DFT results

[r2SCAN shifted to the HSE06 gap+SOC] AgBiSe2 (space group #164): calculated blueshift of the absorption onset from the bandgap = 0.56 eV, E_onset (direct absorption, α = 10/μm) = 1.18 eV, absorption coefficient at 589 nm from direct transitions = 64 per μm, ideal solar cell efficiency for a 0.5 μm thick absorber with direct absorption only = 9.6 %
[r2SCAN meta-GGA] Pd7InP2Te2 (space group I4/mmm): R(450 nm) = 64 %, R(550 nm) = 69 %, R(633 nm) = 70 %, R(650 nm) = 70 %
[r2SCAN meta-GGA] CaZnAl (space group #62): E_f = -0.34 eV per atom
[r2SCAN+rVV10] KLaS2 (space group #194): formation energy relative to the convex hull = 10 meV/atom, energy of cohesion = 5.02 eV per atom, ρ_calc = 3.49 g/cm³
[r2SCAN meta-GGA] Pt13In9 (space group #12): E_f = -0.53 eV per atom
[r2SCAN meta-GGA] YPd4In (space group F-43m): R(450 nm) = 50 %, R(550 nm) = 64 %, R(633 nm) = 56 %, R(650 nm) = 57 %
[r2SCAN meta-GGA] SrZn2Al (space group Cmcm): mean atomic volume = 22.3 Å³ per atom
[r2SCAN+rVV10] NbS2 (space group #166): Fermi-level DOS projected onto Nb 4d orbitals (per eV per Nb atom) = 1.32, Fermi-level DOS projected onto S 3p orbitals (per eV per S atom) = 0.23